cubic NbNiTl (space group F4̄3m)
functional: HSE06 with spin-orbit coupling
HSE06 band gap including spin–orbit coupling: 0.17 eV
E_inv (HSE06, negative for inverted bands): -0.17 eV

rhombohedral Ca₄Bi₂Te₃Br₂ (space group R3̄m)
functional: HSE06 with spin-orbit coupling
HSE06 band gap including spin–orbit coupling: 0.33 eV
topologically nontrivial band gap calculated with HSE06: 0.33 eV